Ni3In [P63/mmc], (10-10) surface, 4.6 Å film / DFT (r2SCAN) / net spin moment 0.37 μB/atom
CoNiGe [Pmc2_1, orthorhombic], (110) surface plane, slab thickness = 10.0 Å / hybrid DFT (HSE06) / net spin moment 0.61 μB/atom
MnAsSe4 [P-1, triclinic] / rev-vdW-DF2 / net spin moment 0.38 μB/atom
CoPdNi3 [R3m], (11-20) surface, 3.8 Å film / DFT (r2SCAN) / net spin moment 0.98 μB/atom
Co2Ni3As2, (010) film, about 11 Å thick (on the ordered crystal's own axes), with Mn for the outermost Co / hybrid DFT (HSE06) / net spin moment 0.94 μB/atom
EuRu2As2 [I4/mmm], (101) surface, 7.7 Å film / DFT-PBEsol / net spin moment 1.37 μB/atom
SmSeO3Cl [Pnma, orthorhombic], (010) surface plane, slab thickness = 3.6 Å / HISS / net spin moment 0.83 μB/atom
TaMnCo2 [Fm-3m, cubic], (110) surface plane, slab thickness = 6.2 Å / r2SCAN+rVV10 / net spin moment 1.25 μB/atom
Ba3FeSn2O9 [P-3m1, trigonal] / hybrid DFT (HSE06) / net spin moment 0.27 μB/atom
RbMgCrF6 [P312, trigonal] / PBEsol+U / net spin moment 0.33 μB/atom
Co2PdNi [P-6m2] / DFT-PBEsol / net spin moment 1.14 μB/atom
IrIn2BiO8 [Cmmm, orthorhombic], (010) surface plane, slab thickness = 10.4 Å / DFT (r2SCAN) (remark: not the ground state) / net spin moment 0.17 μB/atom
Sc6IrCo5 [Cmmm, orthorhombic], (010) surface plane, slab thickness = 13.1 Å / BEEF-vdW / net spin moment 0.16 μB/atom
CrAl3 [P6_3/mmc, hexagonal], (0001) surface plane, slab thickness = 9.1 Å / hybrid DFT (HSE06) / net spin moment 0.84 μB/atom
Mn2AlSi [P4/mmm, tetragonal] / DFT-PBEsol / net spin moment 0.63 μB/atom
MnPbTeO6 [P312], (11-20) surface, 10.2 Å film / LDA+U (remark: not the ground state) / net spin moment 0.33 μB/atom